Formula & Symmetry & Method & Result & experimental value \\
\hline
ZrN & P6₃/mmc & GGA-PBE & volumetric mass density 6.914 g/cc; avg. NN distance rNN 2.333 Å; lattice parameter a 3.202 Å; unit-cell edge length c 5.694 Å; ⟨d⟩ from the Zr site to its 6 NNs 2.333 Å & ZrN (Fm-3m): density = 7.1 g/cm³ (listed as bulk density) \\
Co₂Ni₂Mn & R3̄m & GGA-PBEsol & volumetric mass density 9.435 g/cc; avg. NN distance rNN 2.418 Å; lattice parameter a 2.434 Å; unit-cell edge length c 29.87 Å; ⟨d⟩ from the Mn site to its 12 NNs 2.420 Å & - \\
SrCd₄La & F4̄3m & GGA-PBEsol & volumetric mass density 7.298 g/cc; avg. NN distance rNN 3.170 Å; lattice parameter a 8.506 Å; ⟨d⟩ from the Sr site to its 16 NNs 3.567 Å & - \\
V₂HfCN₂ & P3m1 & GGA-PBE & volumetric mass density 8.934 g/cc; avg. NN distance rNN 2.121 Å; lattice parameter a 3.055 Å; unit-cell edge length c 14.73 Å; ⟨d⟩ from the V site to its 6 NNs 2.114 Å & - \\
HfVS4 & P-4m2 & GGA-PBEsol & volumetric mass density 5.500 g/cc; avg. NN distance rNN 2.464 Å; lattice parameter a 4.205 Å; unit-cell edge length c 6.107 Å; ⟨d⟩ from the V site to its 4 NNs 2.423 Å & - \\
BiAlO₃ & I4/mcm & GGA-PBE & volumetric mass density 8.560 g/cc; avg. NN distance rNN 2.032 Å; lattice parameter a 5.353 Å; unit-cell edge length c 7.690 Å; ⟨d⟩ from the Bi site to its 8 NNs 2.571 Å & BiAlO3 (perovskite, R3c): density = 8.201 g/cm³ (from unit-cell volume) \\
CdGa₂Bi₂ & Cmmm & r²SCAN & volumetric mass density 8.309 g/cc; avg. NN distance rNN 2.866 Å; lattice parameter a 3.380 Å; unit-cell edge length b 25.33 Å; unit-cell edge length c 3.128 Å; ⟨d⟩ from the Ga site to its 8 NNs 3.068 Å & - \\
CaMgAsBr & Pmm2 & GGA-PBEsol & volumetric mass density 2.883 g/cc; avg. NN distance rNN 2.673 Å; lattice parameter a 4.641 Å; unit-cell edge length b 4.744 Å; unit-cell edge length c 5.736 Å; ⟨d⟩ from the Br site to its 4 NNs 2.854 Å & - \\
TlInTi2S6 & Pmm2 & GGA-PBEsol & volumetric mass density 4.466 g/cc; avg. NN distance rNN 2.409 Å; lattice parameter a 4.800 Å; unit-cell edge length b 9.677 Å; unit-cell edge length c 4.861 Å; ⟨d⟩ from the In site to its 4 NNs 2.507 Å & - \\
Ni6BC2 & P-62m & GGA-PBEsol & volumetric mass density 8.388 g/cc; avg. NN distance rNN 1.988 Å; lattice parameter a 5.233 Å; unit-cell edge length c 3.230 Å; ⟨d⟩ from the C site to its 9 NNs 2.160 Å & - \\
CoZrNi₂Si₄ & Pm & GGA-PBEsol & volumetric mass density 6.064 g/cc; avg. NN distance rNN 2.319 Å; lattice parameter a 5.305 Å; unit-cell edge length b 3.656 Å; unit-cell edge length c 5.483 Å; lattice parameter β (conventional cell) 102.0 ° & - \\
ordered Cs₃SI₀.₅Cl₀.₅ & P6̄m2 & r²SCAN & volumetric mass density 3.287 g/cc; avg. NN distance rNN 3.440 Å; lattice parameter a 8.338 Å; unit-cell edge length c 8.593 Å; ⟨d⟩ from the S site to its 6 NNs 3.258 Å & - \\
Sc2CaTiO6 & R3 & GGA-PBE & volumetric mass density 3.741 g/cc; avg. NN distance rNN 2.030 Å; lattice parameter a 5.399 Å; unit-cell edge length c 14.44 Å; ⟨d⟩ from the Ti site to its 6 NNs 2.010 Å & - \\
NiBN2 & P-6m2 & rev-vdW-DF2 & volumetric mass density 3.594 g/cc; avg. NN distance rNN 1.639 Å; lattice parameter a 2.838 Å; ⟨d⟩ from the Ni site to its 3 NNs 1.639 Å & - \\
CdGeAs4C2 & P-6m2 & GGA-PBEsol & volumetric mass density 6.422 g/cc; avg. NN distance rNN 2.437 Å; lattice parameter a 3.032 Å; unit-cell edge length c 16.52 Å; ⟨d⟩ from the C site to its 3 NNs 1.958 Å & - \\
HfMoSe₂Te₂ & P6̄m2 & rev-vdW-DF2 & volumetric mass density 7.650 g/cc; avg. NN distance rNN 2.710 Å; lattice parameter a 3.597 Å; unit-cell edge length c 13.32 Å; ⟨d⟩ from the Hf site to its 6 NNs 2.679 Å & - \\